Nb1 Sn1 Ta1 in I4mm, (100) facet, 8.8 Å thick film by r²SCAN => avg. NN distance rNN 2.781 Å, film thickness (nucleus to nucleus) 7.394 Å, min. internuclear distance 2.675 Å
Fe1 Pt2 Zn1 in P4/mmm, (110) facet, 3.9 Å thick film by GGA-PBEsol => avg. NN distance rNN 2.561 Å, film thickness (nucleus to nucleus) 2.282 Å, min. internuclear distance 2.539 Å
Ag1 Al4 Co2 Ni1 in Cmmm, (100) facet, 6.0 Å thick film by r²SCAN => avg. NN distance rNN 2.422 Å, film thickness (nucleus to nucleus) 5.344 Å, min. internuclear distance 2.342 Å
Mg1 Mo1 Ti2 in P4/mmm, (110) facet, 11.4 Å thick film by r²SCAN => avg. NN distance rNN 2.692 Å, film thickness (nucleus to nucleus) 9.243 Å, min. internuclear distance 2.557 Å
Pt1 U1 in Cmcm, (001) facet, 9.9 Å thick film by GGA-PBEsol => avg. NN distance rNN 2.613 Å, film thickness (nucleus to nucleus) 7.884 Å, min. internuclear distance 2.598 Å
Cd1 S2 Se3 Zn4 in Imm2, (100) facet, 7.9 Å thick film by HSE => avg. NN distance rNN 2.372 Å, film thickness (nucleus to nucleus) 6.912 Å, min. internuclear distance 2.290 Å
AgAlSe2 in P42/m, (101) surface, 4.3 Å film by HSE => avg. NN distance rNN 2.332 Å, film thickness (nucleus to nucleus) 3.008 Å, min. internuclear distance 2.217 Å
As1 Ca1 Mg1 Sb1 Sr1 in Cmc2_1, (100) facet, 9.0 Å thick film by HSE => avg. NN distance rNN 2.801 Å, film thickness (nucleus to nucleus) 6.833 Å, min. internuclear distance 2.591 Å
Hg1 Mg1 Pb2 S2 Se2 in P2/m by GGA-PBEsol (remark: doubtful) => avg. NN distance rNN 2.753 Å
Al2 Cu1 Ti3 in P2/m, (001) facet, 13.7 Å thick film by r²SCAN => avg. NN distance rNN 2.720 Å, film thickness (nucleus to nucleus) 11.70 Å, min. internuclear distance 2.659 Å
Pd8AuSn2 in Immm, (001) surface, 12.0 Å film by r²SCAN => avg. NN distance rNN 2.687 Å, film thickness (nucleus to nucleus) 10.33 Å, min. internuclear distance 2.620 Å
Ir2 Si2 Tb1 in I4/mmm, (100) facet, 8.1 Å thick film by GGA-PBEsol => avg. NN distance rNN 2.489 Å, film thickness (nucleus to nucleus) 6.378 Å, min. internuclear distance 2.333 Å
Br2 I4 Rb2 Tc1 in C2/m, (001) facet, 18.9 Å thick film by r²SCAN => avg. NN distance rNN 2.830 Å, film thickness (nucleus to nucleus) 16.01 Å, min. internuclear distance 2.484 Å
RbScGeCl6 in P312, (11-20) surface, 6.7 Å film by r²SCAN => avg. NN distance rNN 2.466 Å, film thickness (nucleus to nucleus) 5.976 Å, min. internuclear distance 2.250 Å
Co5 Fe6 Ni1, (10-10) surface slab, t_film ≈ 10 Å, surface ∥ parent {211}_cubic, outermost Fe → Mo by GGA-PBEsol => avg. NN distance rNN 2.348 Å, separation of the outermost nuclei along the surface normal 9.232 Å, substituent–host nearest-neighbor distance in the film 2.304 Å
Ca1 Ge1 Ir2 Si1 in I4mm, (100) facet, 6.2 Å thick film by r²SCAN => avg. NN distance rNN 2.517 Å, film thickness (nucleus to nucleus) 4.555 Å, min. internuclear distance 2.308 Å
Bi1 Se2 Ti1 in P-6m2, (11-20) facet, 3.5 Å thick film by r²SCAN => avg. NN distance rNN 2.598 Å, film thickness (nucleus to nucleus) 2.057 Å, min. internuclear distance 2.501 Å
In2 P1 Sb1 in Cm, (010) facet, 10.9 Å thick film by HSE => avg. NN distance rNN 2.611 Å, film thickness (nucleus to nucleus) 9.609 Å, min. internuclear distance 2.507 Å
Cd2 S2 Te1 Zn1 in Imm2, (100) facet, 8.3 Å thick film by HSE => avg. NN distance rNN 2.457 Å, film thickness (nucleus to nucleus) 6.677 Å, min. internuclear distance 2.294 Å
CaScSe2 in P4/mmm, (110) surface, 14.0 Å film by r²SCAN => avg. NN distance rNN 2.779 Å, film thickness (nucleus to nucleus) 11.68 Å, min. internuclear distance 2.617 Å
Al2 In3 N2 P3 in Imm2, (010) facet, 7.7 Å thick film by HSE => avg. NN distance rNN 2.215 Å, film thickness (nucleus to nucleus) 7.068 Å, min. internuclear distance 1.943 Å
Cd3 Mg2 Se3 Te2 in R3m, (11-20) facet, 4.4 Å thick film by HSE => avg. NN distance rNN 2.593 Å, film thickness (nucleus to nucleus) 3.034 Å, min. internuclear distance 2.494 Å
Pd1 Ru3 Si3 Zr2 in Amm2, (110) facet, 3.5 Å thick film by r²SCAN => avg. NN distance rNN 2.391 Å, film thickness (nucleus to nucleus) 2.860 Å, min. internuclear distance 2.313 Å
ScV2B6 in P6/mmm, (10-10) surface, 9.1 Å film by r²SCAN => avg. NN distance rNN 1.923 Å, film thickness (nucleus to nucleus) 7.627 Å, min. internuclear distance 1.696 Å